DFT results

Mg<sub>4</sub>SSe<sub>3</sub> (Amm2) | PBEsol | E<sub>form</sub> -1.26 eV per atom
LaIn<sub>2</sub>BiSe<sub>4</sub> (P2/m), +2.4% isotropic strain within the (010) plane | MACE-MPA-0 (machine-learned potential) | mean atomic volume 32.5 Å^3/atom
PtAu5 (P-62m), -3% uniaxial strain along [1-100] | PBEsol | computed band gap 0.00 eV
Np<sub>2</sub>Rh<sub>2</sub>Sn (P4/mbm) | PET-OMat-S (machine-learned potential) | wavenumber of the lowest-lying optical phonon at the Brillouin zone centre (negative if imaginary) 62.96 1/cm
Y4SeTe5 (C2/m), on the lattice of Y4STe5 | HISS (remark: doubtful) | computed lowest direct bandgap 0.554 eV
MoRh<sub>3</sub>Co<sub>2</sub> (P-6m2) | r2SCAN | net spin moment 0.80 μ_B/atom
Cu<sub>2</sub>CrSiSe<sub>4</sub> (Pmn2<sub>1</sub>) | HSE06 | largest atomic spin magnetic moment 3.697 Bohr magnetons
HgZn4SeTe4 (Cm), at 1.5 GPa | CAM-B3LYP | computed band gap 4.24 eV
Ba<sub>2</sub>Au<sub>3</sub>Al<sub>4</sub>As (P-4m2) | r2SCAN+SOC | D(E) averaged from about 0.2 eV below to about 0.2 eV above E<sub>F</sub> 0.511 states/eV per atom
C<sub>4</sub>H<sub>6</sub>I<sub>2</sub>N<sub>2</sub>Zn (Cmcm) | HSE06+D3 | computed lowest direct bandgap 5.125 eV
CdN<sub>3</sub> (P2<sub>1</sub>/c) | r2SCAN+D3(BJ) | density 4.350 g/cm³ | mean nearest-neighbour (NN) spacing 1.471 Å | cell length a 3.582 Å | unit cell dimension b 11.13 Å | length of lattice vector c 6.281 Å | ∠(a, c) of the conventional cell 109.7 degrees
Al<sub>5</sub>As<sub>4</sub>Sb (I-4), +2.25% strain along [001], no Poisson relaxation | r2SCAN | m<sub>e</sub>* 0.33 m_0
Ag<sub>2</sub>AlGaSe<sub>4</sub> (I-4), +0.8% isotropic strain within the (001) plane | r2SCAN | m<sub>e</sub>* 0.13 m_0
HfTi<sub>3</sub>Si<sub>2</sub>C<sub>6</sub> (P3m1), under uniaxial strain of +2.4% in the [11-20] direction | TASK (remark: doubtful) | m<sub>e</sub>* 0.80 m_0
CdMg<sub>4</sub>Se<sub>3</sub>Te<sub>2</sub> (Cm) | r2SCAN+rVV10 | m<sub>e</sub>* 0.19 m_0
Co2PtSiGe (Amm2) | PBEsol | D(E) averaged from about 0.4 eV below to about 0.4 eV above E<sub>F</sub> 0.805 states/eV per atom | largest atomic spin magnetic moment 0.919 Bohr magnetons
zinc-blende SiGe (F-43m), +2% uniaxial strain along [001], other dimensions held | LDA | directional harmonic mean hole mass ⟨1/m<sub>h</sub>*⟩⁻¹ 0.141 m_0 | energy difference ΔE with respect to the unstrained lattice 3.673 meV atom⁻¹ | σ (uniaxial, tension positive) 2.828 GPa
SrMg2Cd6 (Immm) | r2SCAN | mean atomic volume 24.2 Å^3/atom
ScAg<sub>3</sub>As<sub>2</sub>O<sub>8</sub> (C2/m), +0.8% isotropic strain within the (100) plane | MACE-MPA-0 (machine-learned potential) | energy difference ΔE with respect to the unstrained lattice 0.587 meV atom⁻¹ | mean in-plane stress σ<sub>∥</sub> (positive = tensile) 0.823 GPa
LiNbOsSn (F-43m) | optB88-vdW | m<sub>e</sub>* 0.37 m_0
CsPbSb (P63mc) | optPBE-vdW | θ<sub>D</sub>^el 119.8 K
HfTiRh<sub>6</sub> (P4/mmm), -1.2% isotropic strain within the (001) plane | r2SCAN+SOC | D(E) averaged from about 0.2 eV below to about 0.2 eV above E<sub>F</sub> 0.851 states/eV per atom
Sr<sub>2</sub>Ti<sub>2</sub>SnO<sub>8</sub> (C2/m) | LC-ωPBE | computed band gap 10.27 eV
hexagonal perovskite barium nickel trioxide, -2% isotropic strain within the (11-20) plane | TPSSh | computed band gap 2.53 eV